First-principles data

We ran HSE06 on the O–Hf complex (O$_{\mathrm{i}}$–Hf$_{\mathrm{Al}}$) in alpha-Al$_2$O$_3$ (charge 0, spin 1/2, about C1 symmetry, nucleus: O with 4 Al at 1.86 to 1.98 Å, 2.27 Å from the atom with the most spin) (remark: this charge is never the stable one) and found that its p-orbital spin population in the atom's PAW sphere is 0.030 electrons. When the Fe–Be complex (Fe$_{\mathrm{Ga}}$–Be$_{\mathrm{Ga}}$) in beta-Ga$_2$O$_3$ [C2/m] (charge -1, spin 5/2, on the Ga site with 4 O at a mean 1.84 Å and the Ga site with 6 O at a mean 2.00 Å, about C1 symmetry, nucleus: O with 3 Ga at 1.87 to 2.08 Å and 1 Fe at 2.13 Å, 2.13 Å from the atom with the most spin) is calculated with HSE06, the p-orbital spin population in the atom's PAW sphere is 0.052 electrons. When the Ge–Ca complex (Ge$_{\mathrm{Al}}$–Ca$_{\mathrm{Al}}$) in AlN (charge -1, spin 1/2, about C1 symmetry, nucleus: N with 3 Al at 1.87 to 1.89 Å and 1 Ge at 2.01 Å, 2.01 Å from the atom with the most spin) is calculated with HSE06 (remark: this charge is never the stable one), the p-orbital spin population in the atom's PAW sphere is 0.067 electrons. We ran HSE06 on Mg on Si's site next to Si on N's site in beta-Si3N4 [P63/m] (charge -2, spin 1/2, on the N site with 3 Si at a mean 1.74 Å, about Cs symmetry, nucleus: N with 2 Si at 1.65 to 1.66 Å and 1 Mg at 1.95 Å, 2.8 Å from the atom with the most spin, mean of 2 alike) and found that its p-orbital spin population in the atom's PAW sphere is 0.032 electrons. When substitutional Au on the Hf site in HfZrO$_4$ [Pc] (polar orthorhombic phase, Hf and Zr in alternate (001) planes, charge -2, spin 1/2, about C1 symmetry, nucleus: O with 1 Hf at 2.01 Å, 1 Zr at 2.10 Å and 1 Au at 2.16 Å, 2.16 Å from the atom with the most spin) is calculated with HSE06, the p-orbital spin population in the atom's PAW sphere is 0.095 electrons. When Y on Zr's site next to a vacancy of O in monoclinic ZrO2 [P21/c] (charge 0, spin 1/2, on the O site with 3 Zr at a mean 2.09 Å, about C1 symmetry, nucleus: O with 3 Zr at 2.05 to 2.20 Å, 3.77 Å from the atom with the most spin) is calculated with HSE06, the p-orbital spin population in the atom's PAW sphere is 0.004 electrons. We ran HSE06 on La on Zr's site next to La on Zr's site in ZrSiO4 [I41/amd] (charge +2, spin 2, about C2 symmetry, nucleus: O with 1 Si at 1.65 Å and 1 Zr at 2.12 Å, with the most spin, mean of 2 alike) (remark: the defect's images may have set the spin's place) and found that its p-orbital spin population in the atom's PAW sphere is 0.505 electrons. We ran HSE06 on the N–N complex (N$_{\mathrm{O}}$–N$_{\mathrm{O}}$) in bixbyite In$_2$O$_3$ (charge +2, spin 1, about C2 symmetry, nucleus: N with 1 N at 1.29 Å and 3 In at 2.25 to 2.47 Å, part of the defect and with the most spin, mean of 2 alike) and found that its p-orbital spin population in the atom's PAW sphere is 0.531 electrons. When the Cu–La complex (Cu$_{\mathrm{i}}$–La$_{\mathrm{Hf}}$) in monoclinic HfO$_2$ (charge -1, spin 1/2, about C1 symmetry, nucleus: O with 4 Hf at 2.10 to 2.26 Å, 2.88 Å from the atom with the most spin) is calculated with HSE06 (remark: this charge is never the stable one), the p-orbital spin population in the atom's PAW sphere is 0.032 electrons. We ran HSE06 on the C–C complex (C$_{\mathrm{N}}$–C$_{\mathrm{B}}$) in h-BN (at the measured lattice, charge +1, spin 1/2, about C2v symmetry, nucleus: N with 3 B at 1.43 to 1.46 Å, 2.57 Å from the atom with the most spin, mean of 2 alike) and found that its p-orbital spin population in the atom's PAW sphere is 0.019 electrons. When the Si–Ge complex (Si$_{\mathrm{Y}}$–Ge$_{\mathrm{Y}}$) in bixbyite Y$_2$O$_3$ (charge +1, spin 1/2, on the Y site with 6 O at a mean 2.28 Å and the Y site with 6 O at a mean 2.28 Å, about C1 symmetry, nucleus: O with 3 Y at 2.17 to 2.24 Å, 2.59 Å from the atom with the most spin, the higher in isotropic coupling's size of 2 such) is calculated with HSE06 (remark: this charge is never the stable one), the p-orbital spin population in the atom's PAW sphere is 0.056 electrons. We ran HSE06 on substitutional Cr on the Zn site in ZnO (charge +1, spin 3/2, about Cs symmetry, nucleus: O with 1 Cr at 1.89 Å and 3 Zn at 2.04 Å, 1.89 Å from the atom with the most spin) and found that its p-orbital spin population in the atom's PAW sphere is 0.003 electrons. We ran HSE06 on substitutional Li on the Mg site in MgO (charge +1, spin 1, about Cs symmetry, nucleus: O with 6 Mg at 2.06 to 2.13 Å, 2.95 Å from the atom with the most spin, mean of 2 alike) (remark: HSE06, which gave the structure, may spread the hole too far) and found that its p-orbital spin population in the atom's PAW sphere is 0.030 electrons. We ran HSE06 on the Ge–Al complex (Ge$_{\mathrm{La}}$–Al$_{\mathrm{La}}$) in A-type La$_2$O$_3$ (charge 0, spin 1/2, about C1 symmetry, nucleus: O with 5 La at 2.46 to 2.87 Å, 2.96 Å from the atom with the most spin) (remark: this charge is never the stable one) and found that its p-orbital spin population in the atom's PAW sphere is 0.039 electrons. We ran HSE06 on substitutional Y on the Ge site in alpha-quartz GeO$_2$ (charge +2, spin 3/2, about C1 symmetry, nucleus: O with 1 Ge at 1.83 Å and 1 Y at 2.27 Å, 2.92 Å from the atom with the most spin) (remark: a lower, rearranged state exists; a state with opposed spins is lower; the ground state is unsure) and found that its p-orbital spin population in the atom's PAW sphere is 0.700 electrons. We ran HSE06 on substitutional Mo on the Ti site in rutile TiO$_2$ [P4$_2$/mnm] (charge -1, spin 3/2, about D2h symmetry, nucleus: O with 2 Ti at 1.91 Å and 1 Mo at 2.05 Å, 2.05 Å from the atom with the most spin, mean of 2 alike) and found that its p-orbital spin population in the atom's PAW sphere is -0.009 electrons.